Calculated properties

Task: estimate the DFT (r2SCAN) result for rhombohedral Sm(HCO₂)₃ in R3m.
Answer: Froehlich coupling parameter of the electron polaron 3.79, polaron binding energy E_pol (electron) 203 meV, m*_pol (electron) 3.1 m_0, hole Fröhlich coupling constant 7.73 and effective longitudinal optical phonon frequency 51 meV